{"compound": "wurtzite GaN", "space_group": "P63mc", "system": "Ga on N's site, charge +1, spin 3/2, about C3v symmetry, nucleus: Ga with 3 N at 1.92 Å and 1 Ga at 2.33 Å, 2.33 Å from the atom with the most spin, mean of 3 alike", "method": "PBEsol on HSE06 geometries", "⁶⁹Ga quadrupolar coupling constant C_Q [MHz]": 30.1, "site spin magnetisation (Voronoi-cell integration) [electrons]": 0.198}